{"compound": "Ni₁₀Si₂Se₃S", "space_group": "Amm2", "method": "r2SCAN+D3(BJ)", "computed band gap [eV]": 0.00}
{"compound": "In5NP2Sb2", "space_group": "R3m", "system": "(11-20) surface, 6.3 Å film", "method": "HSE06", "remark": "doubtful: the cells may differ in a second way, such as a distortion that only some of them made, so their differences needn't come from the stated change", "computed band gap [eV]": 1.07}
{"compound": "Al₃InP₃As", "space_group": "Cm", "system": "(010)-oriented surface, film 9.9 angstroms in thickness", "method": "PBEsol+D3(BJ)", "computed band gap [eV]": 0.99}
{"compound": "Ta2Fe3Ga", "space_group": "P63/mmc", "system": "(10-10) surface, 12.5 Å film", "method": "HSE06", "computed band gap [eV]": 0.00}
{"compound": "NbNaKOF₅", "space_group": "P4/nmm", "system": "(100)-oriented surface, film 6.0 angstroms in thickness", "method": "HSE06", "computed band gap [eV]": 6.68}
{"compound": "indium sulfide (InS)", "space_group": "C2/m", "method": "PBEsol+D3", "computed band gap [eV]": 0.69, "expt.": "InS (orthorhombic, Pnnm): band gap = 1.9 eV"}
{"compound": "YAgSe2", "space_group": "P-421m", "system": "(001) surface, 8.6 Å film", "method": "HSEsol", "computed band gap [eV]": 2.74}
{"compound": "cesium rubidium sodium arsenide (CsRb₂Na₁₅As₆)", "space_group": "P31m", "method": "r2SCAN+rVV10", "computed band gap [eV]": 0.23}
{"compound": "tetragonal SiS₂", "space_group": "I-42d", "method": "r²SCAN", "computed band gap [eV]": 3.55}
{"compound": "GaCsC₂O₆", "space_group": "P-1", "method": "HSE12", "computed band gap [eV]": 6.37}
{"compound": "Cd4HgS3Se2", "space_group": "Imm2", "system": "(010) surface, 10.5 Å film", "method": "HSEsol", "computed band gap [eV]": 1.89}
{"compound": "Cu-Zn compound Cu₄Zn₃", "space_group": "C2/m", "method": "WC", "computed band gap [eV]": 0.00}